With r2SCAN+rVV10, we obtain for an O dangling bond (backed by two Hf) with F in place of the O near the interface of amorphous HfO2 on monolayer MoS2 (1.4 Å into the amorphous HfO2 from interface 2) (remark: one site in one model; not checked against measurements) a passivation reaction energy (negative if exothermic) exchanging atoms with F2 molecules and O2 molecules (Fermi level at mid-gap of monolayer MoS2) of -2.69 eV.

With PBEsol on r2SCAN geometries, we obtain for Ga solute in RuAl (ruthenium aluminide) (Pm-3m) (rich limits set by the pure elements or spontaneous vacancies, ignoring other compounds) (remark: the same calculation in r2SCAN missed its lab check; this route is in doubt) an equilibrium Ea for Ru-vacancy-assisted diffusion from the ground-state site, Ru-rich of 5.08 eV, an activation energy for Al-vacancy-mediated diffusion at equilibrium under Ru-rich conditions, referenced to the most stable site of 5.65 eV, an activation energy for Ru-vacancy-mediated diffusion at equilibrium under Al-rich conditions, referenced to the most stable site of 2.77 eV and an equilibrium Ea for Al-vacancy-assisted diffusion from the ground-state site, Al-rich of 8.35 eV.

Calculations on a Ga atom (bonded to 4 O; 2.33 Å from the defect) at interstitial H (charge +1; as a hydroxyl; nearest metals Ga at 2.3 Å, Zn at 2.5 Å, Ga at 2.7 Å, In at 2.7 Å and Ga at 3.0 Å) in amorphous In-Ga-Zn oxide (In:Ga:Zn = 3:2:1) with DFT (r2SCAN) (remark: not checked against measurements; a learned potential made the glass; without the cell's charged background, about 0.2 eV higher per unit of positive charge; with the core hole its sign may differ) yield a Ga 1s BE shift (initial state only) vs. mean Ga BE of the defect-free film of 0.34 eV and a Ga 1s binding energy shift without final-state effects, relative to the same atom in the absence of the defect of 0.06 eV.

Calculations on an O atom (of a hydroxyl; neighbours Ga at 1.87 Å (which has 4 O), Ga at 1.98 Å (5 O); H at 0.967 Å; 0.97 Å from the defect) at interstitial H (charge +1; as a hydroxyl; nearest metals Ga at 2.4 Å, Ga at 2.4 Å, Ga at 2.8 Å, Ga at 3.0 Å and Ga at 3.3 Å) in amorphous Ga₂O₃ with r2SCAN ΔSCF (remark: a learned potential made the glass; without the cell's charged background, about 0.2 eV higher per unit of positive charge) yield an O 1s core-level shift (CLS) from the mean O binding energy in the pristine film of 1.73 eV.

Calculations on CCHNH on the Co/Si-terminated (110) surface of CoSi₂ with rev-vdW-DF2 yield a minimum bond length from adsorbed-species carbon to surface silicon of 1.87 angstrom, a minimum bond length from adsorbed-species nitrogen to surface silicon of 1.88 angstrom, a minimum bond length from adsorbed-species nitrogen to surface cobalt of 2.03 angstrom, a C–C bond distance in the adsorbate of 1.36 angstrom, a C–H bond length in the adsorbate of 1.10 angstrom and a C–N bond length in the adsorbate of 1.44 angstrom.

With r2SCAN with HSE06 band edges, we obtain for the point defect Pb(Zn) in ordered ZnSe₀.₂₅S₀.₇₅ (P-43m) (an ordered alloy) (remark: spin-orbit coupling matters here, and is left out; the host's gap may be too narrow) a trap level Et − Ev (2+/1+) of 0.48 eV, a trap depth Ec − Et (2+/1+) of 2.55 eV, a trap level Et − Ev (1+/0) of 1.01 eV and a trap depth Ec − Et (1+/0) of 2.02 eV.

With RPBE on rescaled r2SCAN geometries, we obtain for a freestanding (110) thin film (t = 4.03 nm) of OsAl (Pm-3m) (19 atomic layers, 300 K, current along [1-10]) (remark: not checked against measurements) a G_ball/W of 46.8 G₀/nm, an area-normalized ballistic conductance of 0.890 ×10¹⁵ S/m², a ratio of ballistic conductance per cross-sectional area to that of the bulk of 0.668 and a conductivity relative to bulk at the same constant relaxation time of 0.530.

Calculations on an O atom (bonded to 4 In at 2.15 to 2.22 Å) in In-Zn-O in the amorphous phase (In:Zn at. ratio 2:1) (defect-free, quenched sample 7) with HSE06 on r2SCAN geometries (remark: such values missed their lab check; a learned potential made the glass; the sign means little, as η is near 1) yield a C_Q(¹⁷O) of -1.30 MHz.